Computed values

* tetragonal VNbO4 (I41md, No. 109), (110)-oriented surface, thickness t = 7.0 Å: r2SCAN+rVV10 EA 4.93 eV